LaLuO$_2$Bi$_2$S$_4$ (Imma) by vdW-DF2 (remark: doubtful: it includes the strain energy of another functional's geometry) -> energy of mixing from LuOBiS2 and LaOBiS2 in the P4/nmm structure 1.638 meV/atom